{"compound": "Ta6Zn7", "space_group": "R-3m", "method": "LDA", "density of states within about 0.4 eV of the Fermi energy [states/eV per atom]": 0.577}
{"compound": "SnGe", "space_group": "P-1", "system": "Al dopant on a Sn site (Al(Sn)) (site 2 of 3), 1 in 12", "method": "rev-vdW-DF2", "density of states within about 0.4 eV of the Fermi energy [states/eV per atom]": 0.190}
{"compound": "Y4Ru4Ga", "space_group": "C2/m", "method": "PBEsol", "density of states within about 0.4 eV of the Fermi energy [states/eV per atom]": 0.838}
{"compound": "La4PtPd3", "space_group": "Pmm2", "system": "In substituting for Pd (site 2 of 3), 16.7% In", "method": "HSE06", "density of states within about 0.4 eV of the Fermi energy [states/eV per atom]": 0.592}